| Formula | Space group | System | Theory | Binding energy of the lowest direct exciton [eV] | Refractive index at 589 nm with excitons |
|---|---|---|---|---|---|
| AlB4N5 | No. 119 | under an applied pressure of 10 GPa | HSE06+BSE | 0.381 | 2.145 |